DFT results

When NiSi2Se5F (P1) is calculated with r²SCAN+rVV10, the average volume per atom is 24.0 Å^3/atom.
When Ni2NbTi (P-3m1) is calculated with DFT (r2SCAN), the average volume per atom is 13.6 Å^3/atom.
When CsTlGe2Te3 (P213) is calculated with r²SCAN+rVV10, the net magnetization is 0.00 μ_B/atom.
When Ca3Lu2CrFe4C10 (Amm2) is calculated with DFT (PBEsol), the maximum on-site magnetic moment is 0.96 μB, the magnetic polarization J is 0.00 T, the modulus of the electron spin polarization P(EF) is 0.00 % and the lowest energy among non-FM spin configurations, referenced to FM is -13 meV per magnetic atom.
When Al3NiO6 (P1) (double counting: following, bands: r2scan, kelvin: 600) is calculated with r²SCAN+DMFT at 600 K, the proportion of states on the magnetic ions at that gap's poorer edge is 48 %.
When AlIn2N2 (P2_1) (no spin) is calculated with DFT (r2SCAN), the density is 5.83 g/cm³, the cohesive energy is 4.24 eV per atom and the density of states at the Fermi energy is 0.085 per eV per atom.
When NiMg6NaO8 (I4/mmm) is calculated with r²SCAN+U, the density is 3.93 g/cm³ and the decomposition energy (negative if stable) is 18 meV per atom.
We ran DFT (r2SCAN) on Ni5Sr (Pnma) and found that its bulk modulus B is 109 GPa.
We ran r²SCAN+rVV10 on ZrAs2Se5 (P-1) and found that its average volume per atom is 27.6 Å^3/atom.
We ran r²SCAN+rVV10 on Ti2Se5 (C2/m) and found that its net magnetization is 0.00 μ_B/atom.
When Fe3Bi (P63/mmc) is calculated with DFT (r2SCAN), the maximum on-site magnetic moment is 2.79 μB, the magnetic polarization J is 1.51 T, the modulus of the electron spin polarization P(EF) is 6 % and the lowest energy among non-FM spin configurations, referenced to FM is 41 meV per magnetic atom.
When WVSrBaO6 (R-3) is calculated with r²SCANh, the formation energy from the elements is -2.88 eV per atom.
We ran DFT (r2SCAN) on MnNbAs (Pnma) and found that its density is 8.20 g/cm³, its decomposition energy (negative if stable) is 2 meV per atom, its cohesive energy is 4.70 eV per atom and its density of states at the Fermi energy is 0.45 per eV per atom.
When ReTi2O6 (P2_1/c) is calculated with DFT (r2SCAN), the density is 6.55 g/cm³, the decomposition energy (negative if stable) is 36 meV per atom and the cohesive energy is 6.50 eV per atom.
When Ca5CAs2 (P-1) is calculated with r²SCAN+rVV10, the density is 3.02 g/cm³, the decomposition energy (negative if stable) is 69 meV per atom and the cohesive energy is 3.99 eV per atom.
When VMn2I6 (Pnnm) is calculated with r²SCAN+U+rVV10, the largest altermagnetic splitting between spin-up and spin-down bands is 0.09 eV, the average altermagnetic (AM) splitting of opposite-spin bands is 0.006 eV and the stabilization energy of the best altermagnetic state over the best non-altermagnetic state is 0.3 meV per magnetic atom.
We ran DFT (r2SCAN) on CoMnY2Si2 (P2_1/m) and found that its average volume per atom is 18.1 Å^3/atom.
When Mn5MoC3 (Cm) is calculated with DFT (PBEsol), the density is 7.62 g/cm³, the decomposition energy (negative if stable) is 111 meV per atom and the density of states at the Fermi energy is 0.86 per eV per atom.
We ran r²SCAN+rVV10 on the (201) surface of SrPb3OSe3 (P4/mmm) (remark: perhaps lowered by a distortion) and found that its surface formation energy is 0.19 J/m2.
When Al6CuPd3Fe2 (Immm) is calculated with DFT (r2SCAN), the bulk modulus B is 150 GPa.
We ran DFT (r2SCAN) on NiMnP (P-62m) and found that its bulk modulus B is 142 GPa.
We ran DFT (r2SCAN) on TaMn3Pd12 (P4/mmm) and found that its average volume per atom is 14.9 Å^3/atom.
We ran DFT (r2SCAN) on In2MgCaO5 (Cmcm) and found that its average volume per atom is 12.0 Å^3/atom.
When HgMn4 (I4/m) is calculated with DFT (r2SCAN), the maximum on-site magnetic moment is 3.90 μB, the magnetic polarization J is 0.00 T, the modulus of the electron spin polarization P(EF) is 0.00 % and the lowest energy among non-FM spin configurations, referenced to FM is -162 meV per magnetic atom.
We ran DFT (r2SCAN) on Au4Cu2La (Pnma) and found that its formation energy from the elements is -0.43 eV per atom.
We ran DFT (r2SCAN) on V3MnGa2N2 (P63/mmc) and found that its calculated electronic band gap is 0.00 eV.
When Mo8Ni3N12 (C2/m) is calculated with DFT (r2SCAN), the bulk modulus B is 280 GPa.
We ran r²SCAN+U on VMnO4 (Cm) and found that its density is 4.45 g/cm³.
We ran DFT (r2SCAN) on SrTaSO7 (P-1) and found that its average volume per atom is 14.2 Å^3/atom.
We ran r²SCAN+rVV10 on galena (PbS) and found that its modulus of rigidity is 33 GPa and its modulus of elasticity is 84 GPa. In the lab, PbS (Fm-3m) shows a shear modulus of 34.3 GPa (treated as isotropic solid) and a Young's modulus of 71.5 GPa (galena).
When GaCo4Fe (C2/m) is calculated with DFT (r2SCAN), the calculated electronic band gap is 0.00 eV.
We ran DFT (r2SCAN) on the (001) surface of CrAs (P4/nmm) and found that its electron work function is 5.13 eV.